{"compound": "amorphous In-Ga oxide (In:Ga = 1:5)", "system": "Ga atom (bonded to 5 O; 2.21 Å from the defect) at an O vacancy (charge 0; the missing O was bonded to 3 Ga; nearest metals Ga at 1.4 Å, Ga at 1.8 Å, Ga at 2.2 Å, Ga at 3.4 Å and Ga at 3.4 Å)", "method": "HSE06 on r2SCAN geometries", "remark": "such values missed their lab check; a learned potential made the glass", "quadrupole coupling C_Q of ⁷¹Ga [MHz]": -26.3}